Zr2NbMoC3 in #160 by DFT-r2SCAN => volume 13.1 Å³/atom
Hg3SSe2 in #15 by BEEF-vdW => volume 31.4 Å³/atom
ZrS2 in #36 by r2SCAN+rVV10 => volume 23.1 Å³/atom
Sc3PtGa3Si2 in #189 by r2SCAN-L => volume 16.9 Å³/atom